Computed values

We ran PET-OMat-S (machine-learned potential) on CuAgIn2Sb2S8 (Imm2) and found that its isotropic aggregate V_S is 2.070 km/s and its Debye temperature (elastic) is 244.6 K.

We ran SevenNet-l3i5 (machine-learned potential) on Sr5PbTe6 (P-31m) and found that its isotropic aggregate V_S is 1.733 km/s and its Debye temperature (elastic) is 170.5 K.

When Rh6Al6SiGe2 (R-3) is calculated with PET-MAD-S 1.6 (machine-learned potential), the isotropic aggregate V_S is 3.211 km/s and the Debye temperature (elastic) is 432.4 K.

When Co3CuAu4In4 (P2/m) is calculated with PET-OMat-S (machine-learned potential), the isotropic aggregate V_S is 1.935 km/s and the Debye temperature (elastic) is 241.1 K.

We ran PET-MAD-S 1.6 (machine-learned potential) on Hf5ZrSe8 (P1) and found that its isotropic aggregate V_S is 2.260 km/s and its Debye temperature (elastic) is 267.3 K.

When Na3AgTe4O14 (C2/m) is calculated with SevenNet-0 (machine-learned potential), the isotropic aggregate V_S is 3.350 km/s and the Debye temperature (elastic) is 468.9 K.

We ran MACE-MPA-0 (machine-learned potential) on BaSrCuSi2O7 (P21) and found that its isotropic aggregate V_S is 2.983 km/s and its Debye temperature (elastic) is 401.6 K.

We ran SevenNet-l3i5 (machine-learned potential) on HfTi3Zr8N4 (C2/m) and found that its isotropic aggregate V_S is 2.753 km/s and its Debye temperature (elastic) is 356.0 K.

We ran DFT (PBEsol) on Ta4NiPt (I422) and found that its isotropic aggregate V_S is 2.458 km/s and its Debye temperature (elastic) is 323.3 K.

When La4Co3PdGe4N4 (I-42m) is calculated with PET-OMat-S (machine-learned potential), the isotropic aggregate V_S is 2.881 km/s and the Debye temperature (elastic) is 375.7 K.

When Hf2ScPt2Ag3 (Amm2) is calculated with r2SCAN meta-GGA, the isotropic aggregate V_S is 2.088 km/s and the Debye temperature (elastic) is 261.3 K.

When NbV2B6 (R-3m) is calculated with SevenNet-l3i5 (machine-learned potential), the isotropic aggregate V_S is 5.144 km/s and the Debye temperature (elastic) is 837.4 K.